| Compound | Symmetry | Case | Method | Remark | Result |
|---|---|---|---|---|---|
| indium zinc oxide (amorphous, 5 In per 1 Zn) | - | O atom (neighbours Zn at 2.11 Å (which has 5 O), Zn at 2.16 Å (4 O), In at 2.17 Å (5 O), In at 2.18 Å (3 O); 2.62 Å from the defect) at an O vacancy (charge 0; the missing O was bonded to 2 In and 1 Zn; nearest metals In at 1.2 Å, In at 2.1 Å, Zn at 2.2 Å, Zn at 3.1 Å and In at 3.4 Å) | r2SCAN ΔSCF | not checked against measurements; a learned potential made the glass | O 1s XPS binding energy shift vs. the mean over O atoms in the defect-free film -0.26 eV |
| 4H-silicon carbide | P6₃mc | complex formed by substitutional Be on the Si site and substitutional S on the C site, 4H polytype, charge +1, spin 1/2, on the hexagonal site of Si and the quasi-cubic site of C, about C1 symmetry, nucleus: C with 3 Si at 1.87 Å and 1 Be at 2.08 Å, with the most spin | HSE06 | - | ¹³C hyperfine tensor eigenvalue with the smallest absolute value 1.53 MHz; middle principal component of the carbon-13 HFC tensor (ordered by magnitude) 1.57 MHz; ¹³C hyperfine tensor eigenvalue with the largest absolute value 135 MHz; core spin-polarisation contribution to the ¹³C Fermi contact term -51.1 MHz |
| rutile titanium dioxide | - | substitutional Cr on the Ti site, spin state with total moment 1 μB for defect charge +1 and 2 μB for defect charge 0 | r2SCAN + one-dimensional multiphonon theory with HSE06 coupling | depends on the cell's size; the host also self-traps holes; from an extrapolated curve; other routes probably dominate; such values missed their lab check badly, and real capture can be far faster | direct NMP hole capture cross section, 300 K, charge state 0 5.4e-18 cm² |
| c-silicon | - | O at a substitutional site, spin state with total moment 1 μB for defect charge +1 and 0 μB for defect charge 0 | DD-r2SCAN | it has rearranged away from the named sites; a lower electronic state was found; from an extrapolated curve; such barriers missed their lab check, and real ones can be far lower | non-radiative hole-capture barrier by Marcus theory, starting from charge state 0 0.06 eV |
| rutile SnO2 | P42/mnm | Co on Sn's site, charge -1, spin 2, about D2h symmetry, nucleus: O with 2 Sn at 2.03 to 2.04 Å and 1 Co at 2.04 Å, 2.04 Å from the atom with the most spin, mean of 4 alike | HSE06 | - | isotropic ¹⁷O hyperfine constant A_iso -15.6 MHz; ¹⁷O anisotropic HFCC A_aniso (A∥ = A_iso + 2A_aniso) -3.17 MHz; ¹⁷O quadrupole coupling constant 5.72 MHz; asymmetry parameter η 0.44; atomic spin population (Voronoi partitioning) 0.107 electrons; s-orbital spin population in the atom's PAW sphere 0.008 electrons |
| reaction Ru(acac)(CO)2* → Ru(CO)2* + acac* on Al/Ru-terminated RuAl(110) | - | acac: acetylacetonate | r2SCAN+rVV10//rev-vdW-DF2 | the same calculation in rev-vdW-DF2 missed its lab check; DFT didn't follow the whole path; the slab's lower magnetic state isn't used | activation energy (Ea) relative to the adsorbed reactant state 0.80 eV |
| heavily Be-doped InAlP₂ (P-4m2) with 3.12% substitution on the In sublattice (3.4×10²⁰ cm⁻³) | - | neutral dopants arranged periodically in an ordered alloy, fixed undoped r2SCAN cell, without spin-orbit interaction | TASK on r2SCAN geometries | the same calculation in HSE06 missed its lab check | optical m* for p-type carriers 0.588 m₀; unscreened plasma energy ħω_p 0.893 eV |
| superlattice of alternating (111) layers of perovskite SrZrO₃ and BaZrO₃ | - | (m, n) = (2, 2) cation planes, stress σ = 0, SG P-1, pc axes a ≤ b ≤ c | LDA | the same calculation in r2SCAN+rVV10 missed its lab check | soft TO mode frequency for E ∥ a 122 cm-1; soft-mode frequency (E ∥ b) 117 cm-1; soft-mode frequency (E ∥ c) 117 cm-1; relative contribution of the soft mode to the lattice dielectric constant along a 0.13; soft-mode fraction of the ionic dielectric constant along b 0.21; relative contribution of the soft mode to the lattice dielectric constant along c 0.20 |
| amorphous SiO2 with 4.1 OH per nm² | - | band of the antisymmetric N-C stretch of CH2 bonded to C and N (mixed with the skeletal bend at CH2 bonded to two C; 2 modes per cell) at the reacting site after the step O-H* + SiMe3(NC4H8) → O-SiMe2(NC4H8)* + CH4, 1.5 nm² cell | r2SCAN+rVV10 | such values missed their lab check in r2SCAN+rVV10; one small patch, and a learned potential made the glass; the product may have lower forms | lowest harmonic frequency in the band 1052 cm-1; ν̃_harm of the band's highest-wavenumber component 1062 cm-1 |
| amorphous 3:2:1 indium-gallium-zinc oxide | - | Ga atom (bonded to 5 O at 1.88 to 1.99 Å), pristine structure from quench run 4 | LAK on r2SCAN geometries | such values missed their lab check; a learned potential made the glass | ⁷¹Ga quadrupole coupling constant (C_Q) 24.8 MHz |
| α-alumina | - | complex formed by substitutional Zr on the Al site and substitutional Zr on the Al site, defect charge -1, electron spin 1/2, point symmetry close to Ci | PBEsol on HSE06 geometries | - | summed spin population Σρ(Al) 0.04 electrons; summed spin population Σρ(O) 0.31 electrons; summed spin population Σρ(Zr) 0.65 electrons |
| hydroxylated monoclinic HfO₂ (-111) facet with 2.3 terminal OH and 2.3 μ-OH groups per nm² | - | surface O atom (bonded to 3 Hf, and to In of the adsorbate; 1.4 Å below the adsorbate-free surface's top heavy atom) beside intact adsorbed InCl3, coverage 0.76 × 10¹⁴ cm⁻² | r2SCAN ΔSCF on r2SCAN+rVV10 geometries | its lab check passed, but had no case like this | O 1s core-level binding energy (CLBE, from the surface's pre-adsorption vacuum level, aligned to one measured peak) 535.07 eV; O 1s BE shift from the substrate signal -0.14 eV; initial-state contribution to the substrate-referenced oxygen 1s binding-energy shift -0.14 eV; O 1s core-level shift from the substrate line (final-state part only) 0.00 eV |
| hydrogen interstitial defect in amorphous Al-Sn-Zn oxide of metal composition Al:Sn:Zn = 1:2:4 | - | charge state -1, OH group bound to Zn (1.97 Å) and Sn (2.10 Å) through O, H···O distance to the next O 1.81 Å | r2SCAN | a learned potential made the glass; this method's wavenumbers just missed their lab check | ν_O-H (harmonic) 3368 cm-1; R_O-H 0.981 Å; Bader charge of H 0.60 e |
| tetragonal ordered AlSb₀.₅As₀.₅ | P-4m2 | N interstitial, ordered alloy | r2SCAN+rVV10 with HSE06 band edges | a lower state may be missing; such peaks were too low in GaN | PL peak position for radiative electron capture by the +1 charge state 0.58 eV |
| BaZrO₃ perovskite with 2 Al on Zr sites and 1 oxygen vacancy per 8 f.u. | - | lowest-energy configuration found, zero stress, space group Amm2 | r2SCAN+rVV10 | not checked against measurements; its symmetry isn't settled | maximum oxygen offset with respect to its site in the ideal structure 0.15 Å |
| transition state of the gas-phase oxidative addition Ru(PhEt) + H2S → RuH(PhEt)(SH) | - | triplet path; PhEt: ethylbenzene | ωB97X-D3(BJ) | - | d(S–H) of the breaking bond 1.38 Å; Mayer bond order for the S-H bond being cleaved 0.86; length of the developing ruthenium–sulfur bond 2.41 Å; Mayer's bond order for the nascent ruthenium-sulfur bond 0.55; length of the developing ruthenium–hydrogen bond 2.21 Å; Mayer's bond order for the nascent ruthenium-hydrogen bond 0.11 |
| hexagonal vanadium aluminum carbide | P6₃/mmc | Cl hopping between interstitial positions | r2SCAN | not checked against measurements | diffusion barrier in the (001) plane without zero-point correction 1.89 eV; energy barrier to diffusion parallel to the (001) plane including zero-point vibrational energy 1.87 eV |
| magnesium aluminate spinel | Fd-3m | substitutional S on the O site, using elemental reference phases for the atomic chemical potentials | HSE06 | not checked against measurements | defect formation enthalpy with the Fermi energy at midgap 5.15 eV; ground-state defect charge for EF − EV = Eg/2 0.00 e; defect formation energy of the +4 charge state for EF at the valence band edge -0.37 eV; defect formation energy of the +2 charge state for EF at the valence band edge 2.04 eV; defect formation energy of the 0 charge state for EF at the valence band edge 5.15 eV |
| amorphous 2:3:1 indium-gallium-zinc oxide | - | O atom (bonded to 3 In and 1 Zn; 3.69 Å from the defect) at an O vacancy holding one H (charge -1; as H on metal; the missing O was bonded to 1 In, 1 Ga and 1 Zn; nearest metals In at 1.8 Å, Zn at 2.1 Å, Ga at 2.3 Å, In at 3.2 Å and In at 3.3 Å) | HSE06 on r2SCAN geometries | such values missed their lab check; a learned potential made the glass; it may ionize in a larger cell; metals trap two of the electrons, and in HSE06 such forms are almost never as stable as charge +1; includes a lasting rearrangement of the glass | C_Q(¹⁷O) -3.95 MHz |
| the reaction CCCC(CF2)O* → CCCC(CF)O* + F* on Al/Cu-terminated η2-CuAl(001) (axes b < c < a) | - | - | harmonic transition-state theory on RPBE//rev-vdW-DF2 | the surface itself rearranges; the saddle has no imaginary mode on a rigid slab; the saddle is mainly another motion than the bond's breaking | log10 of the backward rate constant in site⁻¹ s⁻¹ at 300 °C and unit coverages -4.3 |
| the second intermediate in the aqueous cleavage of the Ge-Ge bond of Ge(GeH3)(OH)2-GeH3 (a cluster model of germanium) by OH⁻ | - | no further explicit waters, etchant at 1 mol/L, associative path; at this point: with the bond broken and a new group on the center | ωB97M-V/SMD//B3LYP-D4 | - | charge of the central Ge in Knizia's intrinsic atomic orbital scheme 1.35 e; IAO charge q(Ge) of the leaving atom -0.41 e |
| magnesium and silicon co-doped AlN, hexagonal BN-like polymorph with planarity enforced, 8.33% and 8.33% of cation sites respectively | - | on a wurtzite-phase (0001) template at +1% epitaxial strain, single quasirandom Al₄₀Mg₄Si₄N₄₈ supercell | LDA | not checked against measurements | ΔE vs. wurtzite film 312.3 meV per formula unit |
| o-phase Hf₀.₅Zr₀.₅O₂(100) on an amorphous SiO₂ layer | - | O atom (bonded to 1 Si at 1.61 Å and 1 Zr at 2.04 Å with an angle of 104°; 4.4 Å from the defect's centre; 0.3 Å into the amorphous SiO2 from the interface) at an O vacancy with 2 Al in place of Zr and Hf beside it (charge -2; 0.8 Å into the orthorhombic Hf0.5Zr0.5O2 from the interface) in a stack | PBEsol ΔSCF on HSE06 geometries | atoms' shifts narrowly missed their lab check; one small model of the interface; the alloy is an ordered stand-in; includes a wider rearrangement of the stack; atoms move off their sites | O 1s chemical shift relative to the same atom in the absence of the defect -1.26 eV; O 1s chemical shift due to initial-state effects, relative to the same atom in the defect-free system -1.29 eV; final-state contribution to the O 1s core-level shift relative to the same atom without the defect 0.03 eV |
| trigonal ditantalum nitride | P-3m1 | freestanding 1.47-nm-thick (0001)-oriented thin film, atomic layers: 9, termination: Ta on N (both surfaces), as-cut outer layer spacing: 1.26 Å | PBEsol on rescaled r2SCAN geometries | this method missed its lab check on elements' work functions | work function 4.94 eV |
| parallel bilayer of GaSe-type AlS on HfS₂ in AbC AbbA stacking | - | bottom-up stacking notation, uppercase anions, strained into a commensurate 1×1 cell | r2SCAN+rVV10 | not checked against measurements | valence band maximum with respect to the top-side vacuum level, at 0.30 of the Γ→K distance -6.286 eV; share of the VBM partial charge density in layer 1 from the bottom 11 %; share of the VBM partial charge density in layer 2 from the bottom 89 %; energy of the conduction band bottom at M with the top-side vacuum level set to zero -5.103 eV; layer-resolved CBM weight (layer 1, numbered bottom to top) 99 %; layer-resolved CBM weight (layer 2, numbered bottom to top) 1 % |
| interstitial boron at the commensurate interface between Ti(0001) and silicon-terminated CoSi₂(111) | - | one impurity atom per 0.86 nm², near-coincidence match of 7:12 surface cells, in-plane rotation 10.9°, misfit accommodated by straining the titanium -2.2% and -2.2% | r2SCAN | not checked against measurements; an idealized interface, with no sites tried inside the Ti; the partner has distorted; it's nearly two separate defects in one place; the fracture surfaces are metastable; the host has moments that may be an artifact; the interface was relaxed in a higher electronic state; on the faces it's nearly two separate defects; the conductor would break within itself first | free-surface segregation energy from its most stable form, which pushes one Co off its site into an interstice, in bulk CoSi2 (negative if bound) (solute on the Ti fracture surface) -1.95 eV |
| a Ge vacancy with added H near the interface of pseudomorphic Si0.5Ge0.5 on Si(001) | - | 3.5 Å into the Si0.5Ge0.5 from interface 1 | r2SCAN | one site in one model; shallow levels aren't counted | charge state with minimum formation energy at the Si₀.₅Ge₀.₅ VBM 0.00 e; stable charge state at the CBM of Si₀.₅Ge₀.₅ -1 e |
| 1T-hafnium disulfide | - | Ag interstitial | DD-RSH-CAM | a lower state may be missing; this method missed its lab check | highest stable charge state 1 e; lower end of the stable charge-state range 0.00 e |
| amorphous In-Ga-Zn oxide (In:Ga:Zn = 1:2:1) | - | Ga atom (bonded to 5 O; 3.54 Å from the defect) at interstitial H (charge -1; as a hydroxyl; nearest metals Zn at 2.3 Å, Zn at 2.4 Å, Ga at 2.6 Å, Zn at 2.8 Å and Ga at 3.1 Å) | HSE06 on r2SCAN geometries | such values missed their lab check; a learned potential made the glass; metals trap two of the electrons, and in HSE06 such forms are almost never as stable as charge +1 | ⁷¹Ga quadrupole coupling constant (C_Q) 20.2 MHz |
| an O vacancy with added F near the interface of monoclinic HfO2(001) on amorphous SiO2 | - | 2.0 Å into the amorphous SiO2 from interface 1 | r2SCAN | one site in one model; the same calculation in HSE06 missed its lab check | (+1/-1) charge transition level above the VBM of monoclinic HfO₂ 4.00 eV |
| H₂(ads) on NiSi₂(111) with Si termination and a precoverage of 13.0 Si/nm² | - | surface cell area 1.15 nm² | rev-vdW-DF2 | - | intra-adsorbate H–H bond length 0.75 Å |
| Al(OH)₂(H₂O)–PH₂ + H₃O⁺(aq) (Al–P acid hydrolysis, AlP cluster model) | - | 3 more waters included explicitly, 1 mol dm⁻³ etchant, proceeds by hydrolysis | PBE0-D3(BJ)/SMD//B3LYP-D4 | this method missed its lab check; the metal has fewer neighbors than in many solids, so may react far more easily than its film; the metal may hold too few waters; ωB97M-V's barriers on metals are below measured ones | Gibbs free energy of activation ΔG‡ at 25 °C for the greatest climb from the reactants or any previously reached minimum 31.3 kJ/mol; decadic logarithm of the Eyring–Polanyi rate per bond in s⁻¹ at 25 °C with etchant at 1 mol dm⁻³ 7.3 |